## substitutional Ru on Ni sites at the Σ3 (112)[11̄0] STGB in CsCl-structured NiAl, solute coverage 1.24 atoms/nm²
PBEsol results
remark: not checked against measurements
segregation energy from the same sort of site in bulk NiAl (negative if bound) (most stable site): -0.13 eV